DFT results

When Rh2Ga9 (P21/c) is calculated with r2SCAN, the B_0 is 99 GPa.

We ran r2SCAN+U on ScSnMoO6 (P42nm) and found that its basal-plane hole effective mass is 7.8 m0 and its hole effective mass along the c axis is 9.7 m0.